Calculated properties

| formula | system | theory | remark | result |
|---|---|---|---|---|
| α-cristobalite SiO2(101) with 4.9 single silanols per nm² | band of the C-C stretch of CH bonded to two C and Hf (mixed with the bend of CH bonded to two C and Hf; the 2nd highest in wavenumber of 3 such; 6 modes per cell) at the reacting site after the step O-H* + Hf(MeCp)2Me(OMe) → O-Hf(MeCp)2(OMe)* + CH4, 1.6 nm² cell | r2SCAN+rVV10 | the product may have lower forms | mean length of the stretching bonds 1.416 Å; Cartesian force constant between the bond's two atoms (along the bond) 29.0 eV/Å²; share of the named motion in the band 52 % |
| otherwise hydrogen-terminated Si(110) surface | band of the Si-H stretch of SiH bonded to Ge and two Si (one mode per cell) at the reacting site after the step Cl* + H* → HCl(g) (at two bonded surface atoms (Ge-Cl and Ge-H)), 1.3 nm² per periodic cell | r2SCAN+rVV10 | the product may have lower forms | mean length of the stretching bonds 1.497 Å; Cartesian force constant between the bond's two atoms (along the bond) 15.6 eV/Å² |